First-principles data

Calculations on a (001)-oriented Ca2PdCu surface [P2_1/m] (Ca-terminated, with Cu beneath) with DFT (r2SCAN) yield a workfunction of 2.42 eV.

With DFT (r2SCAN), we obtain for a random solid solution of NbNi0.5Cr0.5P [Pnma] a heat of formation of -0.82 eV atom⁻¹.

With DFT (r2SCAN), we obtain for a (100)-oriented Fe7Co surface [Im-3m] (Fe3Co-terminated, with 4 Fe beneath) a workfunction of 3.71 eV.

Calculations on a (101)-oriented CuCdF4 surface [I4/mcm] (F-terminated, with Cd beneath, from the bulk band edges) with DFT (r2SCAN) yield an IP of 7.01 eV.